compound, space group, case, theory, "distance from the Mg atom to its nearest neighbour, O (charge +2) [Å]", displacement of the Mg atom from the lattice site (charge +2) [Å], "distance from the Mg atom to its nearest neighbour, O (charge +1) [Å]", displacement of the Mg atom from the lattice site (charge +1) [Å], "distance from the Mg atom to its nearest neighbour, O (charge -2) [Å]", displacement of the Mg atom from the lattice site (charge -2) [Å]
orthorhombic HfO4Zr, "Cmmm, orthorhombic", Mg_Hf defect, HSE06, 1.86, 0.51, 1.92, 0.40, 2.11, 0.02